Calculated properties

Crystal; Symmetry; System; Functional; Result
Ba2CaGeTe4; P2/m; -; HSE06; "lattice constant a 8.133 Å; lattice constant b 4.668 Å; lattice constant c 8.101 Å; density 5.137 g/cm³; mean distance to the nearest neighbour 3.224 Å; mean distance from Ge to its 6 nearest neighbours 3.134 Å"
rhombohedral Al3Co2; R-3m; (10-11) facet, 9.4 Å film; r2SCAN+rVV10; net moment 0.48 μB/atom